Task: estimate the DFT-PBEsol result for HfTi₄Bi₄(120) (space group I4/m).
Answer: work function 4.14 eV

Q: What does DFT-r2SCAN give for Zr2Pd2In (space group P4/mbm)?
A: The formation energy is -0.72 eV per atom.

Q: What does DFT-r2SCAN give for In2W3O12 (space group Pbcn)?
A: The density is 5.07 g/cm³, the energy above competing phases is 9 meV/atom and the cohesive energy is 5.86 eV/atom.

Q: What does DFT-HSE06 give for Al₃BC₃ (space group P6₃/mmc)?
A: The formation energy is -0.15 eV per atom.

Task: estimate the Boltzmann equation in PET-OMat, on a structure that the potential relaxed and DFT didn't result for Ca₂VO₃ (space group P-3m1) (temperature: 300).
Answer: share of the lattice thermal conductivity that is tunnelling between modes at 300 K by the Boltzmann equation in a learned potential 4.14 %, share of the heat-carrying phonons' scattering that is by four-phonon collisions at 300 K by the Boltzmann equation in a learned potential 7.8 %, free path beyond which half of the heat is carried at 300 K by the Boltzmann equation in a learned potential 20.5 nm, lattice thermal conductivity along a at 300 K by the Boltzmann equation in a learned potential 20.60 W/(m K), lattice thermal conductivity along b at 300 K by the Boltzmann equation in a learned potential 20.60 W/(m K) and lattice thermal conductivity along c at 300 K by the Boltzmann equation in a learned potential 14.02 W/(m K)

Q: What does a model fitted to full electron-phonon transport (PBEsol, on bands fitted to HSE06's, with spin-orbit coupling) give for Zr2N2Se (space group P63/mmc)?
A: The best power factor with holes, as a mean over directions, by a model fitted to full matrix elements is 12 μW/(cm K²).

Task: estimate the harmonic phonons in HSE06 (as a correction to r2SCAN's, with PBEsol+U's Born charges) result for MgNi4O8 (space group R-3m).
Answer: mean phonon frequency by HSE06 453 cm⁻¹, zero-point energy by HSE06 84.3 meV per atom, lowest phonon among the waves that double the cell (negative if imaginary) by HSE06 65 cm⁻¹, top of the phonon spectrum by HSE06 709 cm⁻¹, root-mean-square displacement of O along one axis at 0 K by HSE06 0.0489 Å and mean force constant of O by HSE06 274 N/m

Task: estimate the AMSET without the carriers' screening of phonons (r2SCAN's bands fitted to HSE06's, with spin-orbit coupling) result for BaSiN2 (space group Cmce).
Answer: share of polar phonons in the pure crystal's scattering of holes at 600 K 97 %, ratio of the best axis's peak power factor with holes at 600 K by AMSET to the worst axis's at that doping 11.6, peak power factor with holes at 600 K by AMSET along the best axis 9.7 μW/(cm K²), conductivity with 10¹⁹ holes per cm³ at 600 K by AMSET 4 S/cm and mobility with 10¹⁹ holes per cm³ at 600 K by AMSET 2 cm²/(V s)

Task: estimate the Boltzmann equation in r2SCAN, with Ca's mass set to 127.3 result for CaZrO₃ (space group R3c) (temperature: 600, mass of: Ca, mass: 127.3).
Answer: share of the lattice thermal conductivity that is tunnelling between modes at 600 K by the Boltzmann equation in r2SCAN, with one element's mass changed 14.70 %, share of the heat-carrying phonons' scattering that is by four-phonon collisions at 600 K by the Boltzmann equation in r2SCAN, with one element's mass changed 9.2 %, free path beyond which half of the heat is carried at 600 K by the Boltzmann equation in r2SCAN, with one element's mass changed 51.8 nm, lattice thermal conductivity along a at 600 K by the Boltzmann equation in r2SCAN, with one element's mass changed 3.77 W/(m K), lattice thermal conductivity along b at 600 K by the Boltzmann equation in r2SCAN, with one element's mass changed 3.77 W/(m K) and lattice thermal conductivity along c at 600 K by the Boltzmann equation in r2SCAN, with one element's mass changed 3.72 W/(m K)

Task: estimate the Boltzmann equation in the hybrid HSE06 result for ilmenite-type MnGeO₃ (space group R-3) (temperature: 300).
Answer: mean width of the phonons, as a share of their frequency, at 300 K by the Boltzmann equation in HSE06 1.87 % and share of the lattice thermal conductivity that is tunnelling between modes at 300 K by the Boltzmann equation in HSE06 3.73 %

Task: estimate the DFT-r2SCAN result for Ti₂TaC₃ (space group P-3m1).
Answer: width of the hyperbolic range of photon energy 0.00 eV, chroma C* 6, lightness L* 69, redness a* -3, yellowness b* -6 and least plasma energy over polarisations 5.35 eV

Experiment gives ThTi2O6 (brannerite, C2/m) a formation enthalpy of -3095 kJ/mol, or -3.5642 eV/atom (drop solution calorimetry).
Q: What does DFT-r2SCAN give for ThTi₂O₆ (space group C2/c)?
A: The formation energy is -3.61 eV per atom.